{"compound": "Ge in place of one Si atom 2.5 Å below the Si-terminated tetragonal MoSi2(112) surface", "method": "rev-vdW-DF2", "remark": "this method missed its lab check on pure metals", "ΔE_sub (Ge from Ge(s), Si to Si(s)) [eV]": 0.70, "segregation energy E_seg with respect to the same type of site at a depth of 4.4 Å (negative if this site is favoured) [eV]": 0.12}